| Crystal | Symmetry | Case | Functional | Remark | Result |
|---|---|---|---|---|---|
| monoclinic CoNb2Si2 | C2/m | (001) face, 15.9 Å film | HSE06 | - | electron work function 3.77 eV |
| hexagonal W3Se2Te4 | P-6m2 | - | HSEsol | - | calculated widest gap in the density of states around E_F 0.645 eV; calculated E_gap (HOMO-LUMO) 0.645 eV |
| tetragonal Zr2HfCN2 | I4/mmm | (001) face, 13.8 Å film | r²SCAN | - | surface formation energy 1.29 J/m² |
| trigonal AlFe2 | P-3m1 | - | GGA-PBEsol | - | single-crystal elastic constant C12 120.9 GPa; single-crystal elastic constant C13 72.30 GPa; single-crystal elastic constant C33 350.5 GPa; single-crystal elastic constant C44 79.58 GPa; maximum spin magnetic moment on a single atom 2.103 μ_B; MCA energy (positive for easy-axis anisotropy) -0.062 meV per atom |
| monoclinic Sn3TaS8 | C2/m | - | r²SCAN | - | near-Fermi-level density of states (DOS, window half-width ≈ 0.4 eV) 0.171 states/eV per atom |
| Ta4V2C3 | P3m1 | neutral C vacancy (site 2 of 3), 36-atom cell | HSE06 | - | near-Fermi-level density of states (DOS, window half-width ≈ 0.4 eV) 0.345 states/eV per atom |
| triclinic Al2ZnSe3Te | P1 | - | HSE06 | - | calculated widest gap in the density of states around E_F 2.768 eV; calculated E_gap (HOMO-LUMO) 2.768 eV |
| rhombohedral SnPb4S2Se3 | R-3m | - | r²SCAN | doubtful | direction-averaged hole mass m_h (harmonic mean) 0.128 m0 |